We ran DFT (PBEsol) on tetragonal AlNiRuTi [P4mm, No. 99] and found that its Debye temperature derived from elastic moduli is 508.9 K. We ran PET-OMAD-S+D3(BJ) (machine-learned potential) on monoclinic ordered Mg0.375Cd0.625S [Pm, No. 6] and found that its Debye temperature derived from elastic moduli is 232.0 K. When monoclinic Re4Y2Si2BC [C2/m, No. 12] is calculated with MACE-MPA-0 (machine-learned potential), the Debye temperature derived from elastic moduli is 327.3 K. We ran PET-OMat-S (machine-learned potential) on hexagonal Ga2AlMn6MgAs3 [P-6m2, No. 187] and found that its Debye temperature derived from elastic moduli is 442.5 K. We ran MACE-MPA-0 (machine-learned potential) on PbCsBrCl2 perovskite [P4/mmm, No. 123] and found that its Debye temperature derived from elastic moduli is 145.2 K. We ran rigid-ion Morse (force field) on orthorhombic ordered Sn0.5Si0.5O2 [Pnc2, No. 30] and found that its Debye temperature derived from elastic moduli is 661.6 K. We ran MACE-MPA-0 (machine-learned potential) on Ti12Al3InN4 [Im-3m] and found that its Debye temperature derived from elastic moduli is 568.4 K. When monoclinic ZrGe2Si3N8 [C2/m, No. 12] is calculated with MACE-MPA-0 (machine-learned potential), the Debye temperature derived from elastic moduli is 788.5 K. We ran DFT-LDA on tetragonal ordered AgIn0.5Ga0.5Te2 [I-4, No. 82] and found that its Debye temperature derived from elastic moduli is 176.7 K. We ran SevenNet-0 (machine-learned potential) on rhombohedral ordered Zn0.5Cd0.5Ge0.5Si0.5O3 [R3, No. 146] and found that its Debye temperature derived from elastic moduli is 419.5 K. When tetragonal ordered Hf0.5Zr0.5N [P4/mmm, No. 123] is calculated with DFT-LDA, the Debye temperature derived from elastic moduli is 588.4 K. When hexagonal Y4SbAsS3 [P-6m2, No. 187] is calculated with SevenNet-l3i5 (machine-learned potential), the Debye temperature derived from elastic moduli is 227.4 K. We ran PET-MAD-S 1.6 (machine-learned potential) on monoclinic TeSe5 [C2, No. 5] and found that its Debye temperature derived from elastic moduli is 118.8 K. When monoclinic ordered Al0.5Ga0.5P0.5Sb0.5 [Pm, No. 6] is calculated with PET-OMat-S (machine-learned potential), the Debye temperature derived from elastic moduli is 316.9 K. We ran DFT-LDA on Ca2TeSe [P4/mmm] and found that its Debye temperature derived from elastic moduli is 301.7 K. We ran MACE-MPA-0 (machine-learned potential) on triclinic Ag3NaGe2S6 [P1, No. 1] and found that its Debye temperature derived from elastic moduli is 191.5 K.